Relaxed structures from a DFT study of Al on La's site next to Hf on La's site in La2O3 (P-3m1)

They can include metastable forms and reference structures, such as a clean host or a free molecule. Learned potentials proposed many of the starting structures, and made any amorphous part.

A periodic cell (AlHfLa46O72, charge +1), relaxed in HSE06:
120
Lattice="0 13.5758 0 11.757 -6.7879 0 0 -6.7879 -12.2783" pbc="T T T"
O 5.941 -7.956 -11.497
O 1.914 -1.108 -11.461
O 9.763 -1.096 -11.463
O 9.888 -7.979 -11.402
Al 1.886 -5.597 -11.382
O 3.495 -4.775 -11.357
O 7.81 -4.56 -11.384
O 5.854 -1.154 -11.442
O 7.926 2.192 -11.422
O 3.93 2.309 -11.382
O 11.752 -4.472 -11.329
O 1.961 6.172 -11.341
La 7.871 -9.089 -10.751
La 7.826 -2.269 -10.757
La 5.773 -5.703 -10.722
La 9.785 -5.695 -10.733
La 0.111 -2.391 -10.659
La 3.859 -2.317 -10.722
La 1.975 1.141 -10.742
La 5.9 1.122 -10.749
La 9.959 1.118 -10.672
La 0.027 4.657 -10.704
La 3.909 4.654 -10.729
O 0.491 -4.793 -10.647
O 9.825 -10.245 -9.261
O 5.712 -3.473 -9.322
O 2.003 3.631 -9.315
O 4.3 -6.981 -9.172
O 7.836 -6.865 -9.25
O 9.71 -3.356 -9.187
O 0.006 -0.049 -9.187
O 3.965 -0.009 -9.249
O 7.773 -0.035 -9.189
O 5.97 3.396 -9.233
O 2.168 -2.965 -9.11
O 11.418 -0.293 -9.094
La 11.718 -4.524 -7.761
La 0.019 8.935 -7.797
La 9.848 -7.956 -7.699
La 3.914 -4.478 -7.733
La 7.83 -4.515 -7.682
La 9.752 -1.177 -7.669
La 1.96 -1.121 -7.68
La 5.824 -1.065 -7.678
La 3.96 2.323 -7.699
La 7.859 2.255 -7.688
La 1.97 5.627 -7.717
La 5.952 5.692 -7.686
O 9.755 -5.681 -7.093
O 0.002 -2.395 -7.053
O 1.993 1.229 -7.138
O 1.986 7.89 -7.112
O 5.896 -5.595 -6.979
O 7.697 -2.285 -6.99
O 9.796 1.119 -7.003
O 5.868 1.184 -6.997
O 0.019 4.504 -7.03
O 7.921 4.494 -6.984
O 3.975 4.55 -6.992
O 3.945 -2.251 -6.937
O 11.726 -4.548 -5.423
O 9.882 -7.936 -5.218
O 3.895 -4.533 -5.244
O 7.861 -4.482 -5.165
O 9.737 -1.189 -5.154
O 1.887 -1.109 -5.195
O 5.812 -1.051 -5.176
O 3.895 2.326 -5.209
O 7.861 2.261 -5.206
O 1.988 5.619 -5.23
O 5.971 5.709 -5.156
O 0.019 8.92 -5.242
La 1.91 1.182 -4.668
La 9.833 -5.66 -4.631
La 5.872 -5.583 -4.574
La 0.017 -2.426 -4.648
La 3.867 -2.271 -4.572
La 7.707 -2.212 -4.587
La 9.781 1.087 -4.576
La 5.868 1.212 -4.557
La 0.005 4.475 -4.64
La 7.917 4.51 -4.571
La 4.017 4.592 -4.612
La 1.999 7.872 -4.592
O 5.788 -3.332 -3.097
O 5.866 3.391 -3.077
O 9.885 3.391 -3.06
O 3.889 6.769 -3.059
O 1.92 10.171 -3.088
O 10.186 -3.627 -2.98
O 7.757 0.044 -3.023
O 3.742 0.118 -2.956
O 0.001 0.456 -2.996
O 1.563 3.176 -3.027
O 0.018 6.607 -2.93
O 8.053 6.858 -2.921
Hf 11.723 -4.504 -1.837
La 5.895 -1.13 -1.563
La 1.942 -0.998 -1.581
La 3.816 2.223 -1.571
La 7.962 -4.598 -1.497
La 9.907 -1.198 -1.491
La 7.813 2.225 -1.515
La 1.901 5.637 -1.535
La 5.859 5.635 -1.545
La 9.812 5.719 -1.534
La 0 9.097 -1.502
La 3.916 9.09 -1.517
O 7.902 -2.31 -0.998
O 3.817 -2.18 -0.883
O 9.814 1.089 -0.88
O 5.768 1.176 -0.871
O 1.611 1.344 -0.879
O 3.873 4.454 -0.944
O 7.859 4.519 -0.931
O 1.953 7.924 -0.883
O 5.911 7.938 -0.934
O 0.066 11.396 -0.888
O 10.178 -5.462 -0.786
O 0.022 4.112 -0.79

A periodic cell (AlHfLa46O72, charge -1), relaxed in HSE06:
120
Lattice="0 13.5758 0 11.757 -6.7879 0 0 -6.7879 -12.2783" pbc="T T T"
Al 1.96 -5.749 -11.674
O 0.455 -4.816 -11.489
O 3.464 -4.816 -11.489
O 5.914 -7.947 -11.426
O 7.795 -4.547 -11.366
O 11.665 -4.506 -11.366
O 9.762 -1.159 -11.426
O 1.96 -1.081 -11.443
O 7.881 2.241 -11.366
O 4.011 2.282 -11.366
O 9.855 -7.967 -11.346
O 5.822 -1.179 -11.346
O 1.96 6.093 -11.312
La 0.098 -2.375 -10.752
La 3.822 -2.375 -10.751
La 1.96 1.241 -10.811
La 7.831 -9.069 -10.739
La 5.747 -5.707 -10.719
La 9.762 -5.677 -10.718
La 7.845 -2.281 -10.739
La 5.914 1.111 -10.718
La 9.929 1.081 -10.719
La 0.074 4.598 -10.74
La 3.845 4.598 -10.74
O 10.051 -10.328 -9.301
O 5.626 -3.54 -9.301
O 1.96 3.498 -9.262
O 7.781 -6.783 -9.21
O 9.743 -3.418 -9.201
O 0.003 0.016 -9.169
O 3.916 0.016 -9.169
O 7.895 0.005 -9.21
O 5.934 3.37 -9.201
O 4.192 -6.943 -9.122
O 1.96 -3.071 -9.123
O 11.484 -0.155 -9.122
La 1.96 5.663 -7.762
La 9.842 -7.914 -7.705
La 7.8 -4.561 -7.694
La 3.892 -4.506 -7.677
La 11.734 -4.521 -7.723
La 1.96 -1.1 -7.709
La 5.835 -1.126 -7.705
La 9.793 -1.131 -7.713
La 7.877 2.227 -7.694
La 3.942 2.267 -7.723
La 5.884 5.657 -7.713
La 0.028 9.07 -7.677
O 9.763 -5.66 -7.067
O 7.768 -2.308 -7.094
O 5.914 1.127 -7.067
O 1.96 1.203 -7.052
O 7.908 4.48 -7.094
O 11.74 -9.054 -6.969
O 5.819 -5.619 -6.955
O 3.937 -2.266 -6.969
O 9.858 1.168 -6.955
O 0.012 4.516 -7.042
O 3.907 4.516 -7.042
O 1.96 7.899 -7.025
O 9.764 -7.923 -5.293
O 11.748 -4.526 -5.295
O 5.913 -1.135 -5.293
O 3.929 2.262 -5.295
O 1.96 5.627 -5.291
O 7.775 -4.513 -5.241
O 1.96 -1.087 -5.239
O 9.769 -1.135 -5.245
O 7.902 2.275 -5.241
O 5.907 5.653 -5.245
O 3.841 -4.49 -5.088
O 0.079 9.086 -5.088
La 5.835 -5.655 -4.554
La 9.773 -5.651 -4.621
La 7.825 -2.272 -4.618
La 11.735 -2.276 -4.633
La 5.903 1.137 -4.621
La 9.842 1.133 -4.554
La 1.96 1.15 -4.626
La 3.942 4.512 -4.633
La 7.851 4.516 -4.618
La 1.96 7.8 -4.581
La 11.74 -8.948 -4.536
La 3.936 -2.16 -4.536
O 11.465 -6.672 -3.223
O 4.211 0.116 -3.223
O 9.825 -3.43 -3.083
O 1.96 3.291 -3.078
O 5.851 3.358 -3.083
O 0.02 6.649 -3.102
O 3.899 6.649 -3.102
O 5.867 -3.31 -3.004
O 7.849 0.019 -3.025
O 9.809 3.478 -3.004
O 7.828 6.807 -3.025
O 1.96 10.649 -2.725
La 0.001 2.156 -1.698
La 3.919 2.156 -1.698
La 5.957 -1.08 -1.577
La 1.96 5.606 -1.568
La 9.719 5.708 -1.577
La 7.838 -4.53 -1.523
La 9.859 -1.155 -1.523
La 7.839 2.258 -1.523
La 5.817 5.633 -1.523
La 0.037 9.179 -1.451
La 3.883 9.179 -1.451
Hf 1.96 -1.521 -1.226
O 1.96 0.705 -1.195
O 1.96 7.887 -1.011
O 7.894 -2.272 -0.881
O 3.912 -2.016 -0.926
O 9.826 1.131 -0.897
O 0.018 4.398 -0.88
O 3.902 4.398 -0.88
O 7.782 4.516 -0.881
O 5.85 7.919 -0.897
O 0.007 11.56 -0.925
O 9.833 -5.605 -0.847
O 5.844 1.183 -0.847

A periodic cell (AlHfLa46O72, charge +1), relaxed in DD-r2SCAN (22.5% exact exchange):
120
Lattice="0 13.59 0 11.7693 -6.795 0 0 -6.795 -12.2225" pbc="T T T"
O 5.939 -7.96 -11.445
O 9.896 -7.984 -11.355
O 5.858 -1.156 -11.391
O 1.917 -1.119 -11.414
O 9.776 -1.091 -11.419
O 7.931 2.198 -11.375
O 1.961 -7.406 -11.288
Al 1.884 -5.604 -11.33
O 3.489 -4.785 -11.304
O 7.815 -4.563 -11.334
O 11.765 -4.479 -11.282
O 3.934 2.309 -11.329
La 7.877 -9.095 -10.705
La 5.779 -5.707 -10.676
La 9.795 -5.699 -10.685
La 3.862 -2.322 -10.677
La 7.838 -2.267 -10.709
La 1.975 1.135 -10.688
La 5.907 1.123 -10.703
La 0.022 4.658 -10.658
La 3.911 4.655 -10.683
O 0.493 -4.801 -10.598
La 0.105 -2.393 -10.613
La 9.964 1.121 -10.624
O 5.734 -3.468 -9.274
O 2.002 3.613 -9.275
O 9.83 -10.245 -9.227
O 7.832 -6.865 -9.218
O 9.737 -3.347 -9.17
O 0.014 -0.055 -9.165
O 3.958 -0.026 -9.217
O 7.802 -0.029 -9.162
O 5.962 3.408 -9.199
O 4.278 -6.974 -9.116
O 2.162 -2.992 -9.061
O 11.449 -0.284 -9.05
La 0.034 8.948 -7.781
La 9.857 -7.967 -7.678
La 3.915 -4.495 -7.706
La 7.832 -4.52 -7.665
La 11.737 -4.523 -7.75
La 1.965 -1.126 -7.652
La 5.831 -1.079 -7.653
La 3.962 2.326 -7.681
La 7.871 2.256 -7.661
La 1.975 5.644 -7.7
La 5.953 5.694 -7.654
La 9.766 -1.173 -7.64
O 9.768 -5.685 -7.088
O 1.996 1.226 -7.12
O 1.988 7.9 -7.07
O 5.905 -5.605 -6.952
O 0 -2.392 -7.03
O 7.713 -2.288 -6.97
O 9.812 1.127 -6.982
O 5.874 1.177 -6.981
O 0.023 4.509 -7.012
O 7.926 4.499 -6.961
O 3.974 4.55 -6.968
O 3.952 -2.256 -6.909
O 11.741 -4.552 -5.411
O 9.889 -7.941 -5.198
O 3.903 -4.54 -5.21
O 1.892 -1.112 -5.169
O 3.9 2.323 -5.188
O 7.867 2.261 -5.183
O 1.991 5.626 -5.205
O 0.021 8.939 -5.215
O 7.873 -4.487 -5.149
O 9.753 -1.19 -5.133
O 5.826 -1.06 -5.15
O 5.969 5.709 -5.133
La 1.911 1.182 -4.654
La 9.844 -5.663 -4.623
La 0.014 -2.422 -4.625
La 7.726 -2.218 -4.562
La 9.797 1.092 -4.553
La 0.007 4.479 -4.626
La 4.013 4.59 -4.588
La 1.997 7.881 -4.566
La 5.885 -5.595 -4.547
La 3.874 -2.274 -4.547
La 5.872 1.207 -4.54
La 7.921 4.515 -4.546
O 5.814 -3.346 -3.073
O 5.873 3.392 -3.064
O 1.926 10.186 -3.068
O 10.196 -3.631 -2.975
O 7.782 0.034 -3.01
O 3.761 0.107 -2.956
O -0.001 0.453 -2.988
O 1.571 3.178 -3.016
O 9.885 3.398 -3.05
O 3.894 6.772 -3.037
O 0.016 6.633 -2.932
O 8.04 6.863 -2.928
Hf 11.734 -4.51 -1.826
La 5.896 -1.13 -1.569
La 1.939 -1.002 -1.586
La 3.815 2.224 -1.575
La 5.865 5.642 -1.553
La 7.962 -4.596 -1.508
La 9.909 -1.194 -1.502
La 7.821 2.232 -1.522
La 1.905 5.638 -1.542
La 9.825 5.729 -1.544
La 0.002 9.101 -1.507
La 3.918 9.094 -1.52
O 7.908 -2.309 -1
O 3.818 -2.184 -0.889
O 9.823 1.092 -0.886
O 5.772 1.178 -0.878
O 1.603 1.347 -0.876
O 3.877 4.454 -0.949
O 7.87 4.528 -0.938
O 1.955 7.925 -0.888
O 5.918 7.945 -0.937
O 0.063 11.408 -0.897
O 10.191 -5.461 -0.793
O 0.019 4.109 -0.798

A periodic cell (AlHfLa46O72, charge -1), relaxed in DD-r2SCAN (22.5% exact exchange):
120
Lattice="0 13.59 0 11.7693 -6.795 0 0 -6.795 -12.2225" pbc="T T T"
Al 1.961 -5.75 -11.614
O 5.91 -7.941 -11.368
O 0.461 -4.817 -11.43
O 3.461 -4.817 -11.43
O 1.961 -1.082 -11.392
O 9.781 -1.146 -11.368
O 9.863 -7.963 -11.288
O 7.802 -4.541 -11.304
O 11.679 -4.505 -11.313
O 5.828 -1.169 -11.288
O 4.012 2.29 -11.313
O 7.89 2.255 -11.304
O 1.961 6.113 -11.253
La 1.961 1.238 -10.753
La 7.836 -9.065 -10.678
La 5.752 -5.7 -10.665
La 9.774 -5.672 -10.663
La 0.094 -2.364 -10.697
La 3.828 -2.364 -10.697
La 7.855 -2.27 -10.678
La 5.917 1.123 -10.663
La 9.939 1.095 -10.665
La 0.075 4.608 -10.69
La 3.847 4.608 -10.69
O 10.037 -10.314 -9.25
O 5.654 -3.519 -9.25
O 7.779 -6.782 -9.173
O 9.77 -3.399 -9.166
O 7.912 0.013 -9.173
O 5.921 3.396 -9.166
O 1.961 3.496 -9.213
O 4.173 -6.924 -9.064
O 1.961 -3.087 -9.072
O 11.518 -0.129 -9.064
O 0.019 0.013 -9.146
O 3.903 0.013 -9.146
La 9.85 -7.921 -7.68
La 7.803 -4.555 -7.669
La 11.753 -4.51 -7.693
La 1.961 -1.093 -7.675
La 5.842 -1.126 -7.68
La 9.808 -1.122 -7.676
La 7.889 2.24 -7.669
La 3.938 2.285 -7.693
La 1.961 5.695 -7.736
La 5.883 5.673 -7.676
La 3.888 -4.506 -7.646
La 0.034 9.084 -7.646
O 9.776 -5.658 -7.053
O 7.782 -2.299 -7.068
O 5.915 1.137 -7.053
O 7.909 4.496 -7.068
O 1.961 1.21 -7.017
O 0.018 4.532 -7.008
O 3.904 4.532 -7.008
O 1.961 7.92 -6.977
O 11.75 -9.054 -6.941
O 5.826 -5.614 -6.926
O 3.942 -2.259 -6.941
O 9.865 1.181 -6.926
O 9.771 -7.921 -5.266
O 11.76 -4.519 -5.263
O 5.921 -1.126 -5.266
O 3.931 2.276 -5.263
O 7.786 -4.508 -5.22
O 1.961 -1.082 -5.215
O 9.784 -1.125 -5.213
O 7.905 2.287 -5.22
O 1.961 5.652 -5.248
O 5.907 5.67 -5.214
O 3.846 -4.482 -5.059
O 0.076 9.108 -5.059
La 9.782 -5.648 -4.604
La 7.836 -2.264 -4.59
La 11.751 -2.268 -4.604
La 5.91 1.147 -4.604
La 1.961 1.151 -4.59
La 3.94 4.527 -4.604
La 7.855 4.531 -4.59
La 11.753 -8.947 -4.508
La 5.843 -5.646 -4.525
La 3.938 -2.152 -4.508
La 9.849 1.149 -4.525
La 1.961 7.83 -4.539
O 11.49 -6.671 -3.212
O 4.201 0.124 -3.211
O 9.824 -3.421 -3.067
O 1.961 3.315 -3.06
O 5.867 3.374 -3.067
O 0.011 6.687 -3.071
O 3.911 6.687 -3.071
O 5.881 -3.314 -2.991
O 7.854 0.03 -3.016
O 9.81 3.481 -2.991
O 7.837 6.825 -3.016
O 1.961 10.663 -2.72
La 0.004 2.166 -1.689
La 3.918 2.166 -1.69
La 5.958 -1.071 -1.573
La 1.961 5.619 -1.567
La 9.733 5.724 -1.572
La 7.848 -4.52 -1.521
La 9.865 -1.145 -1.521
La 7.844 2.275 -1.521
La 5.827 5.65 -1.521
La 0.031 9.187 -1.458
La 3.891 9.187 -1.457
Hf 1.961 -1.517 -1.221
O 1.961 0.712 -1.186
O 1.961 7.903 -1.012
O 7.896 -2.26 -0.876
O 3.913 -2.01 -0.936
O 9.831 1.143 -0.893
O 0.013 4.411 -0.88
O 3.909 4.411 -0.88
O 7.795 4.535 -0.876
O 5.861 7.938 -0.893
O 0.009 11.58 -0.936
O 9.845 -5.6 -0.844
O 5.846 1.195 -0.844

A periodic cell (AlHfLa46O72, charge +1), relaxed in r2SCAN:
120
Lattice="0 13.632 0 11.8057 -6.816 0 0 -6.816 -12.2535" pbc="T T T"
O 5.956 -7.984 -11.476
O 9.926 -8.01 -11.385
Al 1.89 -5.621 -11.353
O 7.84 -4.577 -11.362
O 5.878 -1.159 -11.423
O 1.923 -1.123 -11.442
O 9.808 -1.094 -11.447
O 7.956 2.204 -11.403
O 3.946 2.316 -11.358
O 3.503 -4.798 -11.327
O 11.801 -4.494 -11.308
O 1.967 6.201 -11.311
La 7.899 -9.122 -10.73
La 5.797 -5.724 -10.702
La 9.824 -5.719 -10.71
La 3.877 -2.327 -10.703
La 7.862 -2.274 -10.734
La 1.982 1.138 -10.713
La 5.926 1.126 -10.729
La 9.994 1.126 -10.65
La 0.023 4.673 -10.684
La 3.921 4.67 -10.709
O 0.495 -4.815 -10.613
La 0.104 -2.4 -10.64
O 5.752 -3.475 -9.298
O 2.01 3.626 -9.299
O 9.858 -10.275 -9.25
O 7.855 -6.891 -9.245
O 9.762 -3.357 -9.19
O 0.012 -0.059 -9.187
O 3.972 -0.027 -9.243
O 7.823 -0.031 -9.185
O 5.983 3.421 -9.222
O 4.294 -6.997 -9.141
O 2.176 -3 -9.083
O 11.485 -0.289 -9.074
La 11.772 -4.538 -7.773
La 0.033 8.975 -7.8
La 9.888 -7.993 -7.699
La 3.928 -4.507 -7.73
La 7.856 -4.533 -7.686
La 9.795 -1.178 -7.661
La 1.972 -1.129 -7.673
La 5.85 -1.081 -7.674
La 3.975 2.334 -7.702
La 7.895 2.263 -7.683
La 1.981 5.66 -7.722
La 5.972 5.712 -7.675
O 9.797 -5.704 -7.108
O 2.002 1.23 -7.14
O 1.995 7.924 -7.092
O 5.923 -5.621 -6.971
O 0.001 -2.402 -7.047
O 7.736 -2.294 -6.984
O 9.842 1.13 -7.001
O 5.892 1.182 -7
O 0.024 4.521 -7.03
O 7.951 4.513 -6.977
O 3.987 4.565 -6.985
O 3.966 -2.263 -6.926
O 11.776 -4.568 -5.428
O 9.92 -7.967 -5.211
O 3.915 -4.554 -5.229
O 7.897 -4.502 -5.162
O 1.898 -1.115 -5.181
O 5.843 -1.061 -5.16
O 3.912 2.331 -5.202
O 7.892 2.267 -5.198
O 1.996 5.643 -5.219
O 0.021 8.965 -5.229
O 9.783 -1.193 -5.145
O 5.989 5.728 -5.143
La 1.916 1.186 -4.664
La 9.875 -5.681 -4.634
La 5.901 -5.61 -4.558
La 0.015 -2.43 -4.634
La 3.886 -2.283 -4.557
La 7.75 -2.226 -4.57
La 9.827 1.096 -4.563
La 0.007 4.491 -4.637
La 7.946 4.528 -4.556
La 4.025 4.605 -4.596
La 2.005 7.906 -4.576
La 5.891 1.213 -4.55
O 5.827 -3.357 -3.085
O 5.895 3.402 -3.076
O 9.917 3.404 -3.059
O 1.932 10.21 -3.08
O 10.228 -3.643 -2.985
O 7.805 0.039 -3.017
O 3.768 0.112 -2.957
O -0.001 0.455 -2.998
O 1.574 3.187 -3.027
O 3.905 6.798 -3.047
O 0.017 6.651 -2.933
O 8.07 6.885 -2.93
Hf 11.769 -4.523 -1.832
La 5.913 -1.132 -1.576
La 1.945 -1.002 -1.591
La 3.825 2.231 -1.58
La 5.886 5.66 -1.56
La 7.989 -4.611 -1.513
La 9.94 -1.199 -1.509
La 7.846 2.238 -1.528
La 1.909 5.655 -1.547
La 9.856 5.747 -1.549
La 0.001 9.128 -1.512
La 3.929 9.122 -1.526
O 7.931 -2.317 -1.005
O 3.89 4.469 -0.955
O 3.829 -2.19 -0.893
O 9.853 1.094 -0.887
O 5.79 1.183 -0.88
O 1.606 1.354 -0.876
O 7.896 4.542 -0.941
O 1.961 7.95 -0.888
O 5.936 7.97 -0.94
O 0.064 11.443 -0.9
O 10.225 -5.477 -0.792
O 0.019 4.121 -0.797

A periodic cell (AlHfLa46O72, charge -1), relaxed in r2SCAN:
120
Lattice="0 13.632 0 11.8057 -6.816 0 0 -6.816 -12.2535" pbc="T T T"
Al 1.967 -5.769 -11.642
O 0.461 -4.831 -11.457
O 3.473 -4.831 -11.457
O 5.929 -7.965 -11.394
O 1.967 -1.088 -11.419
O 9.81 -1.149 -11.394
O 9.894 -7.987 -11.316
O 7.826 -4.555 -11.334
O 11.718 -4.515 -11.348
O 5.845 -1.171 -11.316
O 4.021 2.301 -11.348
O 7.913 2.261 -11.334
O 1.967 6.125 -11.283
La 1.967 1.24 -10.778
La 7.862 -9.093 -10.702
La 5.772 -5.716 -10.691
La 9.807 -5.686 -10.69
La 0.094 -2.374 -10.724
La 3.84 -2.374 -10.724
La 7.877 -2.278 -10.702
La 5.933 1.129 -10.69
La 9.968 1.1 -10.691
La 0.071 4.623 -10.712
La 3.863 4.623 -10.712
O 10.07 -10.348 -9.277
O 5.67 -3.532 -9.277
O 7.804 -6.801 -9.193
O 9.803 -3.41 -9.192
O 0.019 0.018 -9.167
O 3.915 0.018 -9.167
O 7.936 0.015 -9.193
O 5.937 3.406 -9.192
O 1.967 3.506 -9.238
O 4.187 -6.944 -9.086
O 1.967 -3.098 -9.094
O 11.553 -0.128 -9.086
La 1.967 5.712 -7.758
La 9.88 -7.944 -7.703
La 7.827 -4.57 -7.689
La 3.9 -4.52 -7.669
La 11.791 -4.525 -7.712
La 1.967 -1.095 -7.699
La 5.86 -1.128 -7.703
La 9.837 -1.125 -7.697
La 7.912 2.246 -7.689
La 3.949 2.291 -7.712
La 5.903 5.691 -7.697
La 0.034 9.112 -7.669
O 9.807 -5.674 -7.068
O 7.806 -2.307 -7.087
O 5.933 1.142 -7.068
O 7.934 4.509 -7.087
O 11.785 -9.082 -6.962
O 3.955 -2.266 -6.962
O 1.967 1.213 -7.032
O 0.017 4.546 -7.026
O 3.917 4.546 -7.026
O 1.967 7.944 -6.996
O 5.844 -5.631 -6.943
O 9.896 1.185 -6.943
O 9.801 -7.946 -5.282
O 11.797 -4.533 -5.272
O 5.939 -1.13 -5.282
O 3.943 2.283 -5.272
O 1.967 5.669 -5.263
O 7.81 -4.523 -5.231
O 1.967 -1.086 -5.233
O 9.813 -1.128 -5.226
O 7.929 2.293 -5.231
O 5.927 5.688 -5.226
O 3.858 -4.496 -5.073
O 0.077 9.136 -5.073
La 9.812 -5.667 -4.612
La 7.86 -2.271 -4.6
La 11.788 -2.275 -4.613
La 5.928 1.149 -4.612
La 1.967 1.151 -4.595
La 3.952 4.541 -4.613
La 7.88 4.545 -4.6
La 1.967 7.854 -4.55
La 11.791 -8.975 -4.52
La 5.859 -5.664 -4.535
La 3.949 -2.159 -4.52
La 9.881 1.152 -4.535
O 11.527 -6.698 -3.22
O 4.212 0.118 -3.22
O 9.854 -3.431 -3.071
O 1.967 3.328 -3.064
O 5.886 3.385 -3.071
O 0.011 6.707 -3.081
O 3.923 6.707 -3.081
O 5.897 -3.321 -2.997
O 7.875 0.026 -3.02
O 9.843 3.496 -2.997
O 7.865 6.842 -3.02
O 1.967 10.702 -2.729
La 0.003 2.177 -1.696
La 3.931 2.177 -1.696
La 5.974 -1.078 -1.576
La 1.967 5.638 -1.572
La 9.765 5.738 -1.576
La 7.873 -4.535 -1.527
La 9.893 -1.149 -1.527
La 7.867 2.281 -1.527
La 5.847 5.667 -1.527
La 0.03 9.214 -1.467
La 3.905 9.214 -1.467
Hf 1.967 -1.509 -1.236
O 1.967 0.711 -1.196
O 1.967 7.929 -1.013
O 7.921 -2.269 -0.876
O 3.917 -2.016 -0.93
O 9.862 1.147 -0.899
O 0.013 4.425 -0.882
O 3.922 4.425 -0.882
O 7.819 4.547 -0.876
O 5.877 7.963 -0.899
O 0.017 11.616 -0.93
O 9.877 -5.617 -0.848
O 5.863 1.199 -0.848
